Calculated properties

We ran r2SCAN ΔSCF on r2SCAN+rVV10 geometries on a surface N atom (bonded to H and 2 Si; 1.3 Å below the surface's top heavy atom; one of 9 alike) of β-Si3N4(0001) with 6.0 F and 6.0 NH per nm² (remark: its lab check passed, but had no case like this) and found that its nitrogen 1s ionisation energy referred to the vacuum level and calibrated against one measured line is 403.27 eV, its EB(N 1s) − EB(substrate N 1s) is 0.56 eV, its N 1s core-level shift excluding final-state screening, relative to the same line of the substrate is 0.10 eV and its N 1s core-level shift from the substrate line (final-state part only) is 0.46 eV.

We ran HSE06 ΔSCF on r2SCAN+rVV10 geometries on an N atom (in C7H13N2Zr; bonded to 2 H and Zr; accepting an H bond from O) of the adsorbed product of the step O-Zr(C5H5)(NMe2)2* + NH3 → O-Zr(C5H5)(NH2)(NMe2)* + HNMe2 (earlier: ZrCp(NMe2)3 binds at O-H and loses NMe2 as HNMe2) on α-cristobalite SiO2(101) with 4.9 single silanols per nm² (coverage 0.61 per nm²) (remark: its lab check passed, but had no case like this; the product may have lower forms) and found that its N 1s XPS peak position on a binding-energy scale zeroed at the adsorbate-free surface's vacuum level and calibrated with one measured line is 403.38 eV.